Computed values

orthorhombic Zr2TaNb5N5 (space group No. 25), Sn_{Nb} (site 4 of 5), 1 out of 10 / PBE / N(E) within ~0.4 eV of EF 0.577 states/eV per atom
orthorhombic TiNb2MoSi8 (space group No. 21), In_{Si} (next to 1 Mo, 3 Nb, 9 Si and 1 Ti), 1 out of 16 / rev-vdW-DF2 / N(E) within ~0.4 eV of EF 0.376 states/eV per atom
TaNb2WRu2 (space group P4mm), V substituting for Ta, 1 in 4 / SCAN / N(E) within ~0.4 eV of EF 0.868 states/eV per atom
A15 Nb3Ge (space group Pm-3n), Sb substituting for Ge, 12.5% Sb / PBEsol (remark: doubtful) / N(E) within ~0.4 eV of EF 0.959 states/eV per atom
tetragonal HfTaC2 (space group No. 123), B_{C} (next to 2 Hf and 4 Ta), 1 out of 16 / r²SCAN / N(E) within ~0.4 eV of EF 0.210 states/eV per atom
rhombohedral ordered Sn0.25Ge0.125Si0.625 (space group No. 160), Bi_{Si} (next to 4 Si), 1 out of 20 / r²SCAN / N(E) within ~0.4 eV of EF 0.127 states/eV per atom
orthorhombic PtGa4 (space group No. 68) / PBEsol (remark: doubtful) / N(E) within ~0.4 eV of EF 0.364 states/eV per atom
orthorhombic IrCoNiSi6 (space group No. 44), neutral Co_{Ir}, 36-site supercell / r²SCAN / N(E) within ~0.4 eV of EF 0.235 states/eV per atom
orthorhombic AuBeSb (space group No. 36), Hg_{Au}, 1 out of 8 / TPSS / N(E) within ~0.4 eV of EF 0.218 states/eV per atom
tetragonal Fe3Co2Ni3 (space group No. 115) / LDA / N(E) within ~0.4 eV of EF 1.041 states/eV per atom / spin polarization P close to the Fermi level -30.92 % / largest local magnetic moment (spin contribution) 2.552 μB
trigonal ordered Si0.5Sn0.5 (space group No. 156) / PBE / N(E) within ~0.4 eV of EF 0.162 states/eV per atom
hexagonal TaWSe4 (space group No. 187), Bi_{Se} (next to 3 Ta), x_Bi = 6.25% / LDA / N(E) within ~0.4 eV of EF 0.315 states/eV per atom
orthorhombic HfTa2Si6 (space group No. 21), neutral V_{Ta}, 36-site supercell / PBEsol / N(E) within ~0.4 eV of EF 0.287 states/eV per atom
trigonal Si3CGe2 (space group No. 156), neutral V_{C}, 24-site supercell / PBE / N(E) within ~0.4 eV of EF 0.194 states/eV per atom
rhombohedral InSnPBr (space group No. 160), neutral V_{Sn}, 28-site supercell / PBEsol / N(E) within ~0.4 eV of EF 0.353 states/eV per atom
orthorhombic ordered In0.25Al0.125Ga0.625 (space group No. 69), Hg_{Ga} (12-fold site), x_Hg = 20% / PBE / N(E) within ~0.4 eV of EF 0.403 states/eV per atom
orthorhombic AlGaAsN (space group No. 25) / PBEsol / N(E) within ~0.4 eV of EF 0.151 states/eV per atom / enthalpy of mixing ΔH_mix from the P-4m2 end members Ga2AsN and Al2AsN -3.185 meV per atom
face-centered cubic Co, neutral N_{i}, 27-site supercell / r²SCAN / N(E) within ~0.4 eV of EF 0.823 states/eV per atom / spin polarization P close to the Fermi level -66.15 % / total magnetic moment per cell 48.23 μB / largest local magnetic moment (spin contribution) 1.897 μB
tetragonal Si4Ge3C (space group No. 111), biaxially strained by -3% in the (001) plane / PBE / N(E) within ~0.4 eV of EF 0.120 states/eV per atom
ZrAl3-type Pd3Tl (space group I4/mmm), neutral H interstitial, 32-atom cell / PBE / N(E) within ~0.4 eV of EF 0.397 states/eV per atom
monoclinic ordered NbAs0.75P0.25 (space group No. 8), Se_{P}, 1 out of 6 / r²SCAN / N(E) within ~0.4 eV of EF 0.267 states/eV per atom
TiN / optB88-vdW / N(E) within ~0.4 eV of EF 0.425 states/eV per atom
3R-Nb2CS2, P_{S}, 1 out of 14 / LDA / N(E) within ~0.4 eV of EF 0.296 states/eV per atom
Chevrel-phase Mo6InSe8 (space group R-3) / PBEsol / N(E) within ~0.4 eV of EF 0.542 states/eV per atom
triclinic Sn6Ge5Si (space group No. 1), neutral V_{Ge} (site 4 of 5), 24-site supercell / r²SCAN+rVV10 / N(E) within ~0.4 eV of EF 0.182 states/eV per atom
cubic V3Cr (space group No. 225), Ta_{V} (next to 4 Cr and 4 V), 1 out of 24 / r²SCAN+rVV10 / N(E) within ~0.4 eV of EF 1.335 states/eV per atom
α-Ta2C, Mo_{Ta}, 1 out of 18 / PBEsol / N(E) within ~0.4 eV of EF 0.303 states/eV per atom
trigonal GaGe2SbTe5 (space group No. 156), Pb_{Sb}, 1 out of 4 / r²SCAN+rVV10 / N(E) within ~0.4 eV of EF 0.306 states/eV per atom
tetragonal Nb5W3C8 (space group No. 139) / RPBE / N(E) within ~0.4 eV of EF 0.429 states/eV per atom
tetragonal WMoGe2Si2 (space group No. 99), neutral V_{Ge} (next to 1 Mo, 5 Si and 4 W), 24-site supercell / PBEsol / N(E) within ~0.4 eV of EF 0.371 states/eV per atom
monoclinic PbSiCSn (space group No. 8) / LDA (remark: doubtful) / N(E) within ~0.4 eV of EF 0.305 states/eV per atom
La5Sb3 (space group P63/mcm), Zr substituting for La (8-fold site), 1 in 20 / PBEsol / N(E) within ~0.4 eV of EF 0.911 states/eV per atom